First-principles data

Within DFT-PBEsol, a neutral Ca vacancy in Ca1 Cu4 In1 (F-43m) (24-atom cell, chemical potentials of the pure elements) is found to have a defect formation energy of 2.3 eV.

Within DFT-PBEsol, B2 Ga1 Lu1 N1 O5 (P1) (closely spaced impurity pair) is found to have a total magnetic moment per cell of 2 μB, a largest single-site spin moment (m_max) of 0.528 μB and a defect pairing energy (negative when pairing is favourable) of -0.236 eV.